## non-crystalline Na2Si2O5, reaction Na-O + NH3 → Na-NH2 + H-O of one molecule with one Na-O bond, at a representative 2.28 Å Na–O bond, with the attacked Na coordinated by 5 O, and the leaving O by 1 Si and 3 Na at 86°, 99° and 134° to that bond
transition-state theory on r2SCAN+rVV10 results
remark: not checked against measurements; a learned potential made the glass; other bonds change too; includes the molecule's move from another atom, where it may react more easily; no tunnelling or back reaction
log10 prefactor (s⁻¹, incl. ZPE term, 25 °C): 14.2
log10 prefactor (s⁻¹, incl. ZPE term, 400 °C): 13.6
log10 prefactor (s⁻¹, incl. ZPE term, 900 °C): 13.5

## porous organosilicate glass (SiCOH) with two methyl groups to three Si (modelled as Si27C18O45H54), reaction Si-CH3 + CH3OH → Si-OCH3 + CH4 of one molecule with one Si-CH3 bond, at one 1.84 Å bond picked for a low transition state, with the attacked Si bonded to 3 O and 1 C, and the leaving C to 3 H and 1 Si at angles of 110°, 111° and 111° to the bond
transition-state theory on r2SCAN+rVV10 results
remark: not checked against measurements; the glass is a bond-switching model; no tunnelling or back reaction
log10 prefactor (s⁻¹, incl. ZPE term, 25 °C): 13.7
log10 of the rate constant in s⁻¹ from the pre-reaction complex at 400 °C: -2.5
reaction rate per bond at 400 °C in equilibrium with a gas reservoir at 1 bar (log10 of the value in s⁻¹): -6.1
log10 prefactor (s⁻¹, incl. ZPE term, 400 °C): 12.6
log10 of the rate constant in s⁻¹ from the pre-reaction complex at 900 °C: 3.6
reaction rate per bond at 900 °C in equilibrium with a gas reservoir at 1 bar (log10 of the value in s⁻¹): -1.2

## non-crystalline Si4O5N2, reaction Si-N + H2 → Si-H + H-N of one molecule with one Si-N bond, a single 1.74 Å bond taken as typical, Si under attack has 2 Si–O and 2 Si–N bonds, leaving N bridges 3 Si with angles of 115° and 126° to the attacked bond
transition-state theory on r2SCAN+rVV10 results
remark: not checked against measurements; a learned potential made the glass; the highest of 3 saddles; rough, as the saddle's unstable mode wasn't resolved; no tunnelling or back reaction
log10 prefactor (s⁻¹, incl. ZPE term, 900 °C): 11.0

## non-crystalline InGaZnO4, reaction Zn-O + H2 → Zn-H + H-O of one molecule with one Zn-O bond, attack on Zn in one ZnO4 unit, breaking a representative 1.99 Å bond to O with 3 Zn and 1 In neighbors at 107°, 108° and 126° to that bond
transition-state theory on r2SCAN+rVV10 results
remark: not checked against measurements; a learned potential made the glass; other bonds change too; reducing the cations instead may be far more favourable; no tunnelling or back reaction
log10 prefactor (s⁻¹, incl. ZPE term, 25 °C): 14.0
log10 prefactor (s⁻¹, incl. ZPE term, 400 °C): 13.4
log10 prefactor (s⁻¹, incl. ZPE term, 900 °C): 13.2

## borophosphosilicate glass with three B and two P to 14 Si (modelled as Si28B6P4O75), reaction Si-O + HBr → Si-Br + H-O of one molecule with one Si-O bond, at one 1.62 Å bond picked as typical, with the attacked Si bonded to 4 O, and the leaving O to 2 Si at an angle of 142° to the bond
transition-state theory on r2SCAN+rVV10 results
remark: not checked against measurements; the glass is a bond-switching model; rough, as the saddle's unstable mode wasn't resolved; the attacked bond doesn't fully break; no tunnelling or back reaction
log10 prefactor (s⁻¹, incl. ZPE term, 25 °C): 11.5
log10 of the rate constant in s⁻¹ from the pre-reaction complex at 400 °C: -4.4
reaction rate per bond at 400 °C in equilibrium with a gas reservoir at 1 bar (log10 of the value in s⁻¹): -8.0
log10 prefactor (s⁻¹, incl. ZPE term, 400 °C): 11.8
log10 of the rate constant in s⁻¹ from the pre-reaction complex at 900 °C: 2.6
reaction rate per bond at 900 °C in equilibrium with a gas reservoir at 1 bar (log10 of the value in s⁻¹): -2.5

## carbon-doped oxide (SiCOH) with one CH3 per Si (amorphous Si22C22O33H66 model), reaction Si-CH3 + CH3OH → Si-OCH3 + CH4 of one molecule with one Si-CH3 bond, single typical site: bond length 1.84 Å, Si under attack with 3 O and 1 C neighbors, departing C with 3 H and 1 Si neighbors and angles to the bond of 110°, 111° and 112°
transition-state theory on r2SCAN+rVV10 results
remark: not checked against measurements; the glass is a bond-switching model; no tunnelling or back reaction
log10 prefactor (s⁻¹, incl. ZPE term, 900 °C): 12.8

## amorphous Si40C44H60 (SiC:H, [H] = 42 at.%), reaction Si-C + H2S → Si-SH + H-C of one molecule with one Si-C bond, at a representative 1.88 Å Si–C bond, with the attacked Si coordinated by 4 C, and the leaving C by 2 H and 2 Si at 107°, 108° and 111° to that bond
transition-state theory on r2SCAN+rVV10 results
remark: not checked against measurements; the glass is a bond-switching model; no tunnelling or back reaction
log10 prefactor (s⁻¹, incl. ZPE term, 900 °C): 11.7

## amorphous SiOC (9 at.% C, no H, modeled as Si42C10O64), reaction Si-C + HCl → Si-Cl + H-C of one molecule with one Si-C bond, single typical site, bond length 1.89 Å, target Si coordination: 2 O and 2 C, leaving C coordination: 4 Si, angles to the bond at C: 84°, 103°, 112°
transition-state theory on r2SCAN+rVV10 results
remark: not checked against measurements; the glass is a bond-switching model; other bonds change too; rough, as the saddle's unstable mode wasn't resolved; no tunnelling or back reaction
log10 prefactor (s⁻¹, incl. ZPE term, 25 °C): 13.2
log10 of the rate constant in s⁻¹ from the pre-reaction complex at 400 °C: -7.5
reaction rate per bond at 400 °C in equilibrium with a gas reservoir at 1 bar (log10 of the value in s⁻¹): -27.3
log10 prefactor (s⁻¹, incl. ZPE term, 400 °C): 13.0
log10 of the rate constant in s⁻¹ from the pre-reaction complex at 900 °C: 1.1
reaction rate per bond at 900 °C in equilibrium with a gas reservoir at 1 bar (log10 of the value in s⁻¹): -13.5

## densified glassy SiO2, reaction Si-O + H2 → Si-H + H-O of one molecule with one Si-O bond, attack on the Si of an SiO4 unit at one 1.65 Å bond chosen for a low saddle point, leaving O shared by 2 Si with a bridging angle of 123°
transition-state theory on r2SCAN+rVV10 results
remark: not checked against measurements; the glass is a bond-switching model; no tunnelling or back reaction
log10 prefactor (s⁻¹, incl. ZPE term, 900 °C): 11.0

## non-crystalline WO3, reaction W-O + HF → W-F + H-O of one molecule with one W-O bond, representative 1.69 Å W–O bond, attacked W with 6 O neighbours, leaving O with 1 W neighbours
transition-state theory on r2SCAN+rVV10 results
remark: not checked against measurements; a learned potential made the glass; its cells are open ones, with large voids; the attacked bond doesn't fully break; no tunnelling or back reaction
log10 prefactor (s⁻¹, incl. ZPE term, 25 °C): 13.1
log10 prefactor (s⁻¹, incl. ZPE term, 400 °C): 12.2
log10 prefactor (s⁻¹, incl. ZPE term, 900 °C): 11.9

## non-crystalline Zn2SiO4, reaction Si-O + NH3 → Si-NH2 + H-O of one molecule with one Si-O bond, for one 1.63 Å Si–O bond chosen for a low-energy transition state, attacked Si bonded to 4 O, leaving O bonded to 1 Si and 2 Zn at 112° and 141° to that bond
transition-state theory on r2SCAN+rVV10 results
remark: not checked against measurements; a learned potential made the glass; other bonds change too; includes the molecule's move from another atom, where it may react more easily; rough, as the saddle's unstable mode wasn't resolved; the attacked bond doesn't fully break; no tunnelling or back reaction
log10 prefactor (s⁻¹, incl. ZPE term, 25 °C): 14.4
log10 prefactor (s⁻¹, incl. ZPE term, 400 °C): 13.7
log10 prefactor (s⁻¹, incl. ZPE term, 900 °C): 13.5

## non-crystalline LaAlO3, reaction Al-O + H2 → Al-H + H-O of one molecule with one Al-O bond, attack at Al with 5 O nearest neighbors, breaking a typical 1.81 Å bond to O, which has 2 Al and 1 La neighbors and bond angles of 114° and 125° with that bond
transition-state theory on r2SCAN+rVV10 results
remark: not checked against measurements; a learned potential made the glass; other bonds change too; includes the molecule's move from another atom, where it may react more easily; the attacked bond doesn't fully break; no tunnelling or back reaction
log10 prefactor (s⁻¹, incl. ZPE term, 25 °C): 13.9
log10 prefactor (s⁻¹, incl. ZPE term, 400 °C): 13.4
log10 prefactor (s⁻¹, incl. ZPE term, 900 °C): 13.2

## a-SiOCN containing 11 at.% H (Si40O40N18C10H14 cell), reaction Si-O + HCl → Si-Cl + H-O of one molecule with one Si-O bond, one representative bond, r = 1.66 Å, attacked atom Si (neighbors O ×2, N ×1, C ×1), leaving atom O (neighbors Si ×2, bond angle 120°)
transition-state theory on r2SCAN+rVV10 results
remark: not checked against measurements; the glass is a bond-switching model; the highest of 2 saddles; rough, as the saddle's unstable mode wasn't resolved; no tunnelling or back reaction
log10 prefactor (s⁻¹, incl. ZPE term, 25 °C): 11.4
log10 of the rate constant in s⁻¹ from the pre-reaction complex at 400 °C: -4.3
reaction rate per bond at 400 °C in equilibrium with a gas reservoir at 1 bar (log10 of the value in s⁻¹): -11.3
log10 prefactor (s⁻¹, incl. ZPE term, 400 °C): 12.0
log10 of the rate constant in s⁻¹ from the pre-reaction complex at 900 °C: 2.9
reaction rate per bond at 900 °C in equilibrium with a gas reservoir at 1 bar (log10 of the value in s⁻¹): -4.1

## non-crystalline GeS2, reaction S-S + HBr → S-Br + H-S of one molecule with one S-S bond, one 2.06 Å bond taken as representative, with the attacked S bonded to 1 S and 1 Ge and the leaving S bonded to 1 S and 1 Ge at an angle of 102° to the bond
transition-state theory on r2SCAN+rVV10 results
remark: not checked against measurements; a learned potential made the glass; the highest of 2 saddles; rough, as the saddle's unstable mode wasn't resolved; a higher saddle may lie on the way; no tunnelling or back reaction
log10 prefactor (s⁻¹, incl. ZPE term, 25 °C): 10.8
log10 of the rate constant in s⁻¹ from the pre-reaction complex at 400 °C: -1.1
reaction rate per bond at 400 °C in equilibrium with a gas reservoir at 1 bar (log10 of the value in s⁻¹): -3.5
log10 prefactor (s⁻¹, incl. ZPE term, 400 °C): 10.9
log10 of the rate constant in s⁻¹ from the pre-reaction complex at 900 °C: 4.1
reaction rate per bond at 900 °C in equilibrium with a gas reservoir at 1 bar (log10 of the value in s⁻¹): 0.4

## non-crystalline GeSe2, reaction Se-Se + HCl → Se-Cl + H-Se of one molecule with one Se-Se bond, at one 2.4 Å bond picked for a low transition state, with the attacked Se bonded to 1 Ge and 1 Se, and the leaving Se to 1 Ge and 1 Se at an angle of 94° to the bond
transition-state theory on r2SCAN+rVV10 results
remark: not checked against measurements; a learned potential made the glass; the highest of 2 saddles; rough, as the saddle's unstable mode wasn't resolved; no tunnelling or back reaction
log10 prefactor (s⁻¹, incl. ZPE term, 900 °C): 12.9

## non-crystalline GeSe, reaction Ge-Se + H2 → Ge-H + H-Se of one molecule with one Ge-Se bond, single typical bond, r = 2.4 Å, nearest neighbors 2 Se + 2 Ge for the attacked Ge and 2 Ge for the leaving Se, θ(Ge–Se–Ge) = 96°
transition-state theory on r2SCAN+rVV10 results
remark: not checked against measurements; a learned potential made the glass; no tunnelling or back reaction
log10 prefactor (s⁻¹, incl. ZPE term, 900 °C): 11.9

## amorphous As2Se3, reaction As-Se + HF → As-F + H-Se of one molecule with one As-Se bond, at one 2.4 Å bond picked as typical, with the attacked As bonded to 3 Se, and the leaving Se to 2 As at an angle of 100° to the bond
transition-state theory on r2SCAN+rVV10 results
remark: not checked against measurements; a learned potential made the glass; the highest of 2 saddles; no tunnelling or back reaction
log10 prefactor (s⁻¹, incl. ZPE term, 25 °C): 12.9
log10 of the rate constant in s⁻¹ from the pre-reaction complex at 400 °C: 1.6
reaction rate per bond at 400 °C in equilibrium with a gas reservoir at 1 bar (log10 of the value in s⁻¹): -1.9
log10 prefactor (s⁻¹, incl. ZPE term, 400 °C): 12.4
log10 of the rate constant in s⁻¹ from the pre-reaction complex at 900 °C: 6.0
reaction rate per bond at 900 °C in equilibrium with a gas reservoir at 1 bar (log10 of the value in s⁻¹): 1.5